Compound	Symmetry	Case	Theory	Remark	Electron effective mass [m_e]
CsRbSr₂Cl₆	Amm2, orthorhombic	-	GGA-PBE	-	0.43
Ga5P4As	Cm	-	GGA-PBEsol	doubtful	0.32
Ca₂ZrTiO₆	I4/m, tetragonal	-	LDA	doubtful	0.90
K₂SnO₃	Pnma, orthorhombic	-	LDA	-	0.41
PbBr₂	Pnma, orthorhombic	2D sheet, 3L	LDA	-	0.30
ordered AlAs₀.₅Sb₀.₅	R3m, rhombohedral	-	r²SCAN	-	0.13
Zr₂TiSnS₈	-	2D sheet	GGA-PBEsol	-	0.39
MoSeTe	P6₃mc, hexagonal	-	r2SCAN+rVV10	-	0.52
Na₃LiC₂O₆	Cm, monoclinic	-	GGA-PBEsol	-	0.67
6R-PbI2	R-3m	-	PBE+D3(BJ)	-	0.34
Sr₂NF	R3̄m, rhombohedral	-	GGA-PBE	-	0.33
Mo₃Se₂STe₃	-	2D sheet	r²SCAN	-	0.57